Computed values

| compound | space group | case | functional | remark | result |
|---|---|---|---|---|---|
| reaction RuO(cymene)* → RuO* + cymene* on Ru(0001) | - | cymene: p-cymene | rev-vdW-DF2 | this method puts whole depositions too far uphill | reaction energy with each species adsorbed separately -0.33 eV |
| splitting of chemisorbed SiFI2 into adsorbed SiI2 and a fluorine adatom on Si-terminated CoSi2(111) | - | - | rev-vdW-DF2 | not checked against measurements | reaction energy with each species adsorbed separately 0.18 eV |
| the reaction SiHBr2* → SiBr2* + H* on Si-terminated TiSi(210) (axes b < c < a) | - | - | harmonic transition-state theory on RPBE//rev-vdW-DF2 | - | log10 of the rate constant of the forward reaction in s⁻¹ at 200 °C 8.9; log10 of the rate constant of the forward reaction in s⁻¹ at 300 °C 9.6; log10 of the rate constant of the forward reaction in s⁻¹ at 400 °C 10.2; log10 of the backward rate constant in site⁻¹ s⁻¹ at 300 °C and unit coverages 10.9 |
| gas-phase reaction HfI4 + NH3 → HfI3(NH2) + HI | - | - | transition-state theory on ωB97M-V//PBE0-D3(BJ) | not checked against measurements; the barrier from the reactants' complex may be much higher | common logarithm of the pseudo-unimolecular rate constant in s⁻¹ at 200 °C with the co-reactant at 100 Pa -4.4; common logarithm of the pseudo-unimolecular rate constant in s⁻¹ at 300 °C with the co-reactant at 100 Pa -3.0; common logarithm of the pseudo-unimolecular rate constant in s⁻¹ at 400 °C with the co-reactant at 100 Pa -2.0 |
| a-SiO<sub>2</sub> with an OH site density of 4.1 sites/nm² | - | reaction C4H12NSi* + NH3 → C4H14N2Si + H* at a full inhibitor layer of bis(dimethylamino)dimethylsilane (bound by SiMe2(NMe2)2 + H* → SiC4H12N* + C2H7N; 2.1 per nm²), surface cell area 1.45 nm² | r2SCAN+rVV10 | one patch of a glass that a learned potential made; the slab has a lower form | Si–N separation at the saddle point for the bond that forms 1.93 Å; H–O separation at the saddle point for the bond that forms 1.96 Å; d<sub>TS</sub>(N–H) of the bond cleaved in the reaction 1.02 Å; d<sub>TS</sub>(Si–O) of the bond cleaved in the reaction 2.26 Å; lower bound on ν<sub>imag</sub> of the transition state 101 cm-1; ZPE correction to the transition-state energy, relative to the separated reactants 0.14 eV |
| gas-phase dissociative ionization e⁻ + Ir(C5Me5)(C2H4)2 → Ir(C2H4)2 + C5Me5⁺ + 2 e⁻ | - | - | ωB97M-V//ωB97X-D3(BJ) | not checked against measurements | thermochemical onset at 0 K 10.73 eV |
| WH<sub>2</sub>Cl<sub>2</sub> → WH<sub>2</sub>Cl + Cl (gas phase) | - | - | CCSD(T)//ωB97X-D3(BJ) | not checked against measurements | bond cleavage energy at 0 K 4.41 eV |
| two-atom system of uncharged B and Br in free space | - | in the lowest electronic state located | scalar-relativistic r2SCAN | - | gap from the lowest to the next electron configuration found with the atoms 0.125 Å apart 0.73 eV; gap from the lowest to the next electron configuration found with the atoms 0.15 Å apart 0.46 eV; gap from the lowest to the next electron configuration found with the atoms 0.2 Å apart 0.03 eV; gap from the lowest to the next electron configuration found with the atoms 0.25 Å apart 0.21 eV; gap from the lowest to the next electron configuration found with the atoms 0.3 Å apart 0.28 eV; gap from the lowest to the next electron configuration found with the atoms 0.35 Å apart 0.09 eV |
| bare (110) face of molybdenum | - | reaction Hf(MeCp)2Me(OMe) → Hf(MeCp)2(OMe)* + Me* (Hf(MeCp)2Me(OMe) = methoxo(methyl)bis(methylcyclopentadienyl)hafnium), 1.12 nm² periodic slab, gas held at 10 Pa | transition-state theory on optB88-vdW//r2SCAN+rVV10 | r2SCAN+rVV10 missed its lab check on sticking probabilities; with estimated vibrations | common logarithm of the rate coefficient for the reverse process (per second) at 250 °C -3.0; log10 of the reaction probability per impingement at T = 250 °C 0.0 |
| hydroxylated monoclinic ZrO2(-111), with 4.5 bridging OH per nm² | - | loss peak (mostly the O-H stretch of OH bonded to two Zr; the lower in wavenumber of 2 such) in the infrared difference spectrum (after less before, reacting groups only, field normal to the surface, 20 cm-1 line width) of the step O-H* + HfCl4 → O-HfCl3* + HCl, 1.3 nm² cell | r2SCAN+rVV10 | not checked against measurements; the product may have lower forms | equivalent single-line IR intensity of the bleach (peak-height basis, per cell) 9.7 km/mol |
| α-Al<sub>2</sub>O<sub>3</sub> | R-3c | C<sub>Al</sub>-O<sub>i</sub> pair, charge -3, atom: Al with 5 O at 1.76 to 2.27 Å and 1 C at 1.86 Å, 1.9 Å from the defect | HSE06 ΔSCF on r2SCAN geometries | such values missed their lab check, which had only other elements | Al 2p core-electron binding energy shift (ΔCEBE) relative to the pristine lattice -1.96 eV |
| a parallel bilayer of BN midway between Ab Bc and Ab Ca stacking | - | under a vertical pressure of 1 GPa, sites lettered from the bottom, anions in capitals | rev-vdW-DF2 | not checked against measurements; sensitive to the choice of valence shells | energy (enthalpy) relative to Ab Bc stacking 5.46 meV per unit cell; van der Waals gap (distance between facing atomic planes) 3.233 Å |
| clean GaN(10-10) | - | surface N atom (bonded to 3 Ga, and to Si of the adsorbate; 0.1 Å above the adsorbate-free surface's top heavy atom) beside reacted SiH2Cl2 (split into ClH2Si (on Ga and N) and Cl (on Ga)), adsorbed at an areal density of 1.01/nm² | PBEsol ΔSCF on r2SCAN+rVV10 geometries | its lab check passed, but had no case like this; other products may be lower | N 1s XPS peak position on a binding-energy scale zeroed at the adsorbate-free surface's vacuum level and calibrated with one measured line 402.81 eV; N 1s core-level shift with respect to the substrate line 0.73 eV |
| Fe_W + H adatom pair in a suspended 2H-WS<sub>2</sub> monolayer | - | - | HSE06 | not checked against measurements | pairing energy (neutral pair from neutral constituents, positive means attraction) 1.62 eV |
| near-interfacial V_O in an amorphous Al<sub>2</sub>O<sub>3</sub>/InGa<sub>3</sub>Zn<sub>2</sub>O<sub>8</sub> bilayer, both layers amorphous | - | d = 5.2 Å from interface 1 into a-Al<sub>2</sub>O<sub>3</sub>, local coordination 4 × Al, E<sub>F</sub> = E<sub>V</sub> (a-InGa<sub>3</sub>Zn<sub>2</sub>O<sub>8</sub>), μ ref. O<sub>2</sub> molecule | HISS | one site in one model; not checked against measurements | formation energy (q = +1) 2.60 eV; formation energy (q = 0) 6.94 eV |
| rutile (TiO<sub>2</sub>) | - | Vac<sub>O</sub> defect, charge +1, spin 1/2, about Cs symmetry, nucleus: Ti with 6 O at 1.87 to 2.02 Å, 2.82 Å from the atom with the most spin | r2SCAN on HSE06 geometries | hardly checked against measurements for such a metal; the defect's images may have set the spin's place; its structure isn't quite that of the measured centre; the orbital term is left out, and may be large; in a test radical the isotropic part was over 25% off the all-electron value | axial component of the ⁴⁷Ti hyperfine tensor, (A∥ − a<sub>iso</sub>)/2 -1.97 MHz |
| reaction Ni(PF<sub>3</sub>)<sub>4</sub>(gas) + 2 SiH<sub>3</sub>Cl(gas) ⟶ NiSi<sub>2</sub>(solid) + 4 PF<sub>3</sub>(gas) + 2 H<sub>2</sub>(gas) + 2 HCl(gas) | - | - | RPBE//rev-vdW-DF2 | this method missed its lab check, putting depositions too far uphill | electronic energy change of the reaction, ΔE 1.86 eV; reaction free energy ΔG(T = 200 °C, p<sub>i</sub> = 1 bar for each gas) -1.71 eV; reaction free energy ΔG(T = 300 °C, p<sub>i</sub> = 1 bar for each gas) -2.38 eV; reaction free energy ΔG(T = 400 °C, p<sub>i</sub> = 1 bar for each gas) -3.04 eV |
| B-Ta<sub>2</sub>O<sub>5</sub> | - | As<sub>i</sub> defect, using elemental reference phases for the atomic chemical potentials | r2SCAN with HSE06 band edges | a lower state may be missing; an unsure finite-size correction; not checked against measurements | energy of defect formation with the Fermi level at the gap centre 0.64 eV; favoured charge state with the Fermi energy at the middle of the band gap 5 e |
| monoclinic HfO<sub>2</sub>(-111) slab with a hydroxylated surface, OH densities 2.3 per nm² (terminal) and 2.3 per nm² (bridging) | - | etch step *Hf + *OH + HCl(g) + H2O(g) → *Hf-Cl + H2O(g) + H2O(g) (HCl turning OH into H2O, with H2O as the proton's relay), 1.31 nm² supercell | rev-vdW-DF2//r2SCAN+rVV10 | not checked against measurements; a better way to the gas may need less; no saddle was found; the barrier from the intact adsorbed state is unknown | highest overall barrier between any state and a later state, with the desorption step counted 2.34 eV |
| surface reaction Ti(NH<sub>2</sub>)Br_ads → Ti(NH)Br_ads + H_ads on TiN(100), N/Ti termination | - | - | r2SCAN+rVV10//rev-vdW-DF2 | the same calculation in rev-vdW-DF2 missed its lab check; the barrier may be too low, as DFT didn't follow the whole path | intrinsic activation energy of the surface step, from the adsorbed reactant 0.84 eV |
| the product complex of the gas-phase ligand exchange AlCl3 + AlH3 → AlHCl2 + AlH2Cl | - | singlet | ωB97X-D3(BJ) | - | entropy minus the summed entropies of the isolated reactants, all at 1 bar and 298 K -140.7 J/(mol K); Cl–Al bond length (additional bond between the reactants) 2.30 Å; Mayer bond order of the extra chlorine–aluminum bond connecting the two reactant fragments 0.64; Hirshfeld partial charge summed over the first reactant's atoms 0.07 e |
| gas-phase dissociative electron attachment e⁻ + SnCl(NMe2)2 → Sn(NMe2)2 + Cl⁻ | - | - | r2SCAN-D4//ωB97X-D3(BJ) | not checked against measurements | thermochemical onset at 0 K -1.02 eV |
| gas-phase dissociation TiCl3(OiPr)⁺ → TiCl2(OiPr) + Cl⁺ | - | - | ωB97M-V//ωB97X-D3(BJ) | not checked against measurements; the ion is at best metastable | ΔE of dissociation at 0 K 6.62 eV |
| reaction Pt(CH3)(Cp)* → Pt(CH3)* + (Cp)* on Si-terminated PtSi(011) (axes b < a < c) | - | - | r2SCAN+rVV10//rev-vdW-DF2 | this method puts whole depositions too far uphill; the surface itself rearranges | reaction energy with each species adsorbed separately -0.32 eV |